Calculated properties

| Compound | Case | Method | Remark | Result |
|---|---|---|---|---|
| WBr3* → WBr2* + Br* on the Si-terminated tetragonal WSi2(112) surface | - | optB88-vdW//rev-vdW-DF2 | this method puts whole depositions too far uphill | reaction energy relative to isolated adsorbed species, without coadsorbate interactions -0.27 eV |
| amorphous Al2O3 with 7.2 OH/nm² | reaction SiMe3(OMe) → SiMe3* + OMe* (SiMe3(OMe) = methoxytrimethylsilane), 1.11 nm² cell | ωB97M-V//r2SCAN+rVV10 | not checked against measurements; one patch of a glass that a learned potential made; the product is barely a minimum; the slab has a lower form | reaction energy from the separated reactants to the adsorbed products -0.13 eV |
| C–H activation step C5H6(a) → C5H5(a) + H(a) on rhodium (111) | - | r2SCAN+rVV10//rev-vdW-DF2 | not checked against measurements; the slab's lower magnetic state isn't used | reaction energy relative to isolated adsorbed species, without coadsorbate interactions -0.73 eV |
| reaction NH3* + I* → NH2* + HI* on the Mo(321) surface | - | optB88-vdW//rev-vdW-DF2 | not checked against measurements | reaction energy relative to isolated adsorbed species, without coadsorbate interactions 1.16 eV |